{"formula": "Cs2 F6 Mn1 Nb2 O6 Zr1", "sg": "C2/m, #12", "xc": "r²SCAN+U+rVV10", "density [g/cm³]": 4.44}
{"formula": "Au3 Cl1 Rb4", "sg": "Im-3m, #229", "xc": "r2SCAN", "density [g/cm³]": 5.90, "energy above competing phases [meV/atom]": 42}
{"formula": "B6 Mg4 O12 Te1", "sg": "I-43m, #217", "xc": "r2SCAN", "density [g/cm³]": 3.36, "energy above competing phases [meV/atom]": 17, "cohesive energy [eV/atom]": 6.09}
{"formula": "Sc2Si2O7 (scandium disilicate)", "sg": "Pnma, #62", "xc": "r²SCAN+rVV10", "density [g/cm³]": 3.54, "cohesive energy [eV/atom]": 6.88, "experiment": "Sc2Si2O7 (C2/m): density = 3.39 g/cm³"}
{"formula": "Hf2Co2SnTe", "sg": "P-4m2", "xc": "r²SCAN+rVV10", "density [g/cm³]": 11.00, "energy above competing phases [meV/atom]": 6, "cohesive energy [eV/atom]": 5.48}
{"formula": "CuBe3AlO5", "sg": "P63mc", "xc": "r2SCAN", "density [g/cm³]": 4.10, "energy above competing phases [meV/atom]": 5, "cohesive energy [eV/atom]": 6.01}
{"formula": "MgPo (magnesium polonide)", "sg": "F-43m, #216", "xc": "r²SCAN+rVV10", "density [g/cm³]": 5.33, "energy above competing phases [meV/atom]": -367, "cohesive energy [eV/atom]": 2.86, "experiment": "MgPo (NiAs type, P63/mmc): density = 6.7 g/cm³ (calculated from lattice parameters)"}
{"formula": "O9 Ru2 Sr5", "sg": "I4/mmm, #139", "xc": "r2SCAN", "density [g/cm³]": 5.70, "energy above competing phases [meV/atom]": 13, "cohesive energy [eV/atom]": 5.37, "states at Fermi level [per eV per atom]": 0.17}